Calculated properties

| Formula | Symmetry | System | Method | Remark | Result |
|---|---|---|---|---|---|
| SnSSe | P6₃mc, No. 186 | - | r2SCAN+D3(BJ) | - | calculated lowest direct bandgap 1.383 eV |
| MgIn₂SnAs₄ | I-42m, No. 121 | - | MACE-MPA-0+D3(BJ) (machine-learned potential) | - | lowest zone-center optical phonon frequency (negative if imaginary) 47.78 cm^-1 |
| GaBP2 | R3m | -1.5% uniaxial strain along [1-100] | PET-MAD-S 1.6+D3(BJ) (machine-learned potential) | - | average volume per atom 15 A^3/atom |
| ZrTaW₂Ge₂ | P4mm, No. 99 | at the lattice parameters of ZrTaV₂Ge₂ | PBEsol | - | calculated energy gap 0.0 eV |
| Sn3Cd2HgTe6 | P3m1 | - | r2SCAN+SOC | doubtful: it includes the strain energy of another functional's geometry | formation enthalpy -0.2 eV/atom |
| Ag₆Si | C2/m, No. 12 | - | PBEsol | - | lowest zone-center optical phonon frequency (negative if imaginary) 75.09 cm^-1 |
| AuAgSe4 | P2/c | - | SCAN | doubtful: it includes the strain energy of another functional's geometry | formation enthalpy -0.1 eV/atom |
| B31 nickel monosilicide | - | +2% biaxial strain parallel to (100), zero out-of-plane strain | rSCAN | doubtful | DOS within ~0.2 eV of EF 0.255 states/eV per atom |
| body-centered cubic sodium | - | ε_biax = -1.5% in the (111) plane | PBEsol | doubtful: the k-mesh, or the interpolation on it, may be too coarse | E(ε) − E(0) 0.584 meV/atom |
| AuAg₃ | I4/mmm, No. 139 | ε_biax = -3% in the (001) plane | EAM (force field) | - | E(ε) − E(0) 10.77 meV/atom; avg. in-plane stress (+ = tension) -3.727 GPa |
| Ba₄Tl₃InAs₄ | Cm, No. 8 | - | LDA | - | calculated lowest direct bandgap 1.012 eV |
| SrRuZn | P-6m2, No. 187 | - | HSE06 | - | θD^el 243.9 K |
| Sc₃HfAl₂Rh₆ | Immm, No. 71 | - | r2SCAN | - | aggregate compressional wave velocity VP 5.504 km s⁻¹; speed of sound (shear waves, polycrystal) 2.781 km s⁻¹; θD^el 372.1 K |
| CdZn₄S₂Se₃ | R3m, No. 160 | - | r2SCAN+D3(BJ)-ATM | - | hole effective mass (harmonic mean over directions) 0.322 m0 |
| SrAg₂Se₂ | I4/mmm, No. 139 | - | MS0 | - | average volume per atom 23 A^3/atom |
| LaCuGe₂ | R-3m, No. 166 | - | PBEsol | - | DOS within ~0.2 eV of EF 0.292 states/eV per atom; mean carrier speed at the Fermi energy 4.640 10⁵ m/s; polycrystalline shear modulus in the Voigt-Reuss-Hill approximation 30.12 GPa; modulus of elasticity (Hill average) 81.34 GPa; single-crystal elastic constant C11 144.1 GPa; single-crystal elastic constant C12 69.55 GPa |
| Pb2ZnI6 | P-31m | on the lattice of Pb2CdI6 | rev-vdW-DF2 | - | lowest zone-center optical phonon frequency (negative if imaginary) 15.14 cm^-1 |
| Ti₄C₂SbTe | P-6m2, No. 187 | at the lattice parameters of Hf₄C₂SbTe | PBEsol | - | ρ(300 K) 53 uOhm cm |
| Cs₂SnCl₂I₂ | I4/mmm, No. 139 | - | PBEsol | - | single-crystal elastic constant C13 5.07 GPa; single-crystal elastic constant C33 26.10 GPa; single-crystal elastic constant C44 2.52 GPa; ν (Hill average) 0.318; aggregate compressional wave velocity VP 2.432 km s⁻¹; speed of sound (shear waves, polycrystal) 1.258 km s⁻¹ |
| YCuSe₂ | C2/m, No. 12 | - | PBEsol | doubtful | direction-averaged optical dielectric constant 10.15; long-wavelength refractive index n∞ averaged over polarisation directions 3.186 |
| Rb₃ClI₂ | Immm, No. 71 | - | r2SCAN+D3(BJ)-ATM | - | ω_max(Γ) of the simulation cell 122.1 cm^-1 |
| BaLa₂O₄ | Fd-3m, No. 227 | - | ωB97X | - | calculated energy gap 9.4 eV |
| TaTiAu₈ | Cmmm, No. 65 | - | PBEsol | - | θD^el 200.8 K |
| Sn₂TiTe₆ | R-3, No. 148 | - | optB88-vdW | - | formation enthalpy -0.3 eV/atom |
| Zr₃Ti₂NbN₆ | P3m1, No. 156 | - | r2SCAN | - | DOS within ~0.4 eV of EF 0.382 states/eV per atom |
| V₄InC₂Sb | P-6m2, No. 187 | - | r2SCAN | - | average volume per atom 13 A^3/atom |
| TlHCl2 | R-3m | - | PBEsol | - | single-crystal elastic constant C13 14.90 GPa; single-crystal elastic constant C33 24.14 GPa; single-crystal elastic constant C44 0.80 GPa; ν (Hill average) 0.460; aggregate compressional wave velocity VP 2.156 km s⁻¹; speed of sound (shear waves, polycrystal) 0.590 km s⁻¹ |
| Ge₃Si₂C | P3m1, No. 156 | - | r2SCAN | - | average volume per atom 18 A^3/atom |
| TiFeNiAl | F-43m, No. 216 | - | OFR2 | - | calculated energy gap 0.0 eV |
| NaIr₃B | P6/mmm, No. 191 | - | mBEEF | - | DOS within ~0.2 eV of EF 0.812 states/eV per atom |
| Rh2Sn3Pb | Fmm2 | at 12 GPa | HSE06 | without LO-TO splitting | highest Γ-point phonon frequency 268 cm^-1 |
| SnBr₂I₂ | C2/c, No. 15 | at a pressure of 4.5 GPa | SevenNet-0+D3(BJ) (machine-learned potential) | - | average volume per atom 32 A^3/atom |